Calculated properties

Task: estimate the DFT-HSE06 result for O-deficient, Dy-doped monoclinic ZrO2 (P21/c), 12.5% of cation sites holding Dy and 3.12% of O sites empty for charge neutrality (unstressed, disorder represented by a single Zr28Dy4O62 quasirandom cell) (remark: not checked against measurements).
Answer: smallest of the three pseudocubic lattice parameters 5.195 angstrom, median of the three pseudocubic lattice parameters 5.225 angstrom and longest pseudocubic lattice parameter 5.348 angstrom

Q: What does DD-PBE0 give for interstitial F in amorphous Ga-Zn-O with an Ga/Zn atomic ratio of 5/1 (fluoride site in the -1 state, F bound to 2 Ga (1.98, 2.06 Å), E_F at the CB edge, ref. ½F2) (remark: a learned potential made the glass; not checked against measurements; one site in one model)?
A: The formation energy in charge state -1 is -3.89 eV.

Task: estimate the transition-state theory on optB88-vdW//r2SCAN+rVV10 result for the reaction Ru(EtCp)2 → Ru(EtCp)* + EtCp* (Ru(EtCp)2 = bis(ethylcyclopentadienyl)ruthenium) at a full inhibitor layer of ethanol (bound by EtOH → C2H5O* + ½ H2; 5.9 per nm²), less one molecule per cell, on bare Mo(110) (1.54 nm² cell, gas at 10 Pa) (remark: not checked against measurements; a spectator ligand has slipped on or left its metal; from a constrained structure, not a true saddle; the reference layer relaxed to a lower form; the top may be a constrained point on the way into the layer; with estimated vibrations).
Answer: common logarithm of the forward reaction rate coefficient (per second, from the adsorbed state) at 250 °C -6.3

Q: What does rev-vdW-DF2 give for adsorbed cyclic CCCHCHCH on the NiSi(111) surface exposing both Ni and Si?
A: The shortest C–Si bond length between adsorbate and surface is 1.86 angstrom, the r_max(C–C), adsorbate-internal bonds is 1.52 angstrom and the adsorbate C–H bond length is 1.09 angstrom.

Task: estimate the ωB97M-V/SMD//B3LYP-D4 with 12 explicit outer waters plus a DLPNO-CCSD(T) correction found without them result for the aqueous-phase deprotonation step [HfF2(OH)2(H2O)2] → [HfF2(OH)3(H2O)]⁻ + H⁺ (remark: the same calculation in ωB97M-V/SMD missed its lab check; the method's mean absolute error on like measurements is 1.9 log units).
Answer: dissociation constant (pKa, 25 °C) 4.1

Q: What does DFT-r2SCAN give for an O atom (bonded to 1 In and 2 Zn; 3.61 Å from the defect) at interstitial H (charge -1; as a hydroxyl; nearest metals Zn at 2.4 Å, Zn at 2.4 Å, Zn at 2.5 Å, In at 2.8 Å and In at 2.9 Å) in amorphous oxide with a metal composition of In:Ga:Zn = 3:1:2 (remark: such values missed their lab check; a learned potential made the glass; metals trap two of the electrons, and in HSE06 such forms are almost never as stable as charge +1)?
A: The ¹⁷O quadrupole coupling C_Q (eQV_zz/h) is 2.70 MHz and the EFG asymmetry parameter η is 0.39.

Q: What does ωB97M-V//ωB97X-D3(BJ) give for the gas-phase dissociation Ti(NHMe)(OMe)3⁻ → Ti(NHMe)(OMe)2 + OCH3⁻ (remark: not checked against measurements)?
A: The E_diss at 0 K is 2.90 eV.

Q: What does DFT-r2SCAN give for sphalerite-structure AlN:(Zn,Ta) with 25 at.% Zn and 12.5 at.% Ta relative to all cations (unstressed, disorder represented by a single Al30Zn12Ta6N48 quasirandom cell) (remark: the same calculation in HSE06 missed its lab check)?
A: The computed E_gap (counting any defect levels) is 1.29 eV.

Q: What does HSE06 ΔSCF on r2SCAN geometries give for an O atom (of a hydroxyl; neighbours Zn at 2.03 Å (which has 4 O), In at 2.14 Å (6 O), In at 2.44 Å (6 O); H at 0.973 Å; 0.97 Å from the defect) at interstitial H (charge +1; as a hydroxyl; nearest metals Zn at 2.4 Å, In at 2.6 Å, In at 2.6 Å, Ga at 2.9 Å and Ga at 3.0 Å) in amorphous oxide with a metal composition of In:Ga:Zn = 1:2:1 (remark: a learned potential made the glass; without the cell's charged background, about 0.2 eV higher per unit of positive charge)?
A: The ΔE_B(O 1s) with respect to the pristine-film O average is 1.00 eV.

Q: What does PBEsol with a finer k-mesh on r2SCAN+rVV10 geometries give for a wurtzite-type AlN(0001) capacitor with Ti-terminated TiN(111) electrodes at zero bias (monodomain ferroelectric 12 cation layers thick, rocksalt-structured TiN strained to be commensurate with it, sharp interfaces) (remark: the same calculation in r2SCAN+rVV10 missed its lab check; sensitive to spin; includes any change in the interface's bonding)?
A: The ferroelectric modulation of the electron barrier height (polarisation away from minus towards the electrode) is -0.28 eV.

Q: What does PBEsol on r2SCAN geometries give for an interstitial Ru atom in a-SiC:H with 42% H (q = +2, midgap Fermi level, mean over the most stable site in each supercell) (remark: not checked against measurements; the glass is a bond-switching model)?
A: The solution energy referenced to bulk Ru is 3.76 eV and the insertion energy relative to an isolated Ru atom is -4.00 eV.

Q: What does transition-state theory on rev-vdW-DF2//r2SCAN+rVV10 give for the reaction [CH3O]* + Mo(NtBu)2(NMe2)2 → NMe2* + [CH3O]Mo(NtBu)2(NMe2) (Mo(NtBu)2(NMe2)2 = bis(tert-butylimido)bis(dimethylamido)molybdenum) at a full inhibitor layer of trimethoxy(propyl)silane (bound by Si(nPr)(OMe)3 → SiC5H13O2* + CH3O*; 1.7 per nm²), less one molecule per cell, on clean (100)-oriented TiN surface (1.78 nm² supercell, gas pressure 10 Pa) (remark: not checked against measurements; from a constrained structure, not a true saddle; the constraint may raise the top; the products lie above the transition state; with estimated vibrations)?
A: The Arrhenius activation energy at 250 °C, relative to the adsorbed state is 0.74 eV, the common logarithm of the forward reaction rate coefficient (per second, from the adsorbed state) at 250 °C is 6.0 and the log10 γ (γ = reaction probability per collision) at 250 °C is -14.5.

Task: estimate the rev-vdW-DF2//r2SCAN+rVV10 result for the reaction O(surface) + 2 HF(g) → 2 F(surface) + H2O(g) on rearranged, fluorinated (-111) surface of monoclinic ZrO2 with fluorine on it, after exchange of 0.8 oxygen atoms per square nanometer for 2 F each (1.33 nm² surface cell) (remark: not checked against measurements; a rebuilt layer, which a real surface needn't reach).
Answer: mean reaction energy between zero coverage and this coverage -0.95 eV

Task: estimate the r2SCAN+rVV10 result for a shorted capacitor of tetragonal (P4mm) PbTiO3 (001) between Pt(001) electrodes (17 cation planes thick, ending in TiO2, fcc Pt strained to fit the film, abrupt single-domain model, with Nb in place of all the outermost cations at its top interface, polarized away from the top interface, planes counted from the interface that the polarization points away from) (remark: not checked against measurements).
Answer: local density of states at the Fermi energy in cation plane 13 0.00038 per eV per cation, local density of states at the Fermi energy in cation plane 14 0.00092 per eV per cation, local density of states at the Fermi energy in cation plane 15 0.022 per eV per cation, local density of states at the Fermi energy in cation plane 16 0.033 per eV per cation and local density of states at the Fermi energy in cation plane 17 0.28 per eV per cation

Task: estimate the DFT-r2SCAN result for the gallium vacancy in beta-Ga2O3 (at the Ga site with 4 O neighbors (average distance 1.84 Å), spin moment 1 μB in the -2 charge state and 0 μB in the -3 charge state, with the -3 charge state in a metastable structure) (remark: one charge is never the lowest (negative U); such energies were too low in their lab check).
Answer: classical (Franck-Condon) emission energy for radiative electron capture at charge -2 0.38 eV and vertical photoionisation energy for electron release from charge state -3 2.36 eV

Task: estimate the DFT-r2SCAN result for O-vacancy defect near the interface of an amorphous HfO2 film on amorphous Al2O3 (3.1 Å from interface 2 in a-Al2O3, coordinated by 3 Al, E_F at the a-HfO2 VBM, chemical potential referenced to O2 molecules) (remark: one site in one model; the defect moves or rebonds away from this site; not converged with the cell's size; a lower structure may be missing; not checked against measurements).
Answer: defect formation energy in charge state +2 0.12 eV